crystal, space group, method, real permittivity ε′ at 633 nm, imaginary relative permittivity (2nk) at 633 nm
orthorhombic NdNi4Si, Cmmm, DFT-r2SCAN, -8.0, 17
orthorhombic Mg3Pd4Ga4, Immm, DFT-r2SCAN, -16, 17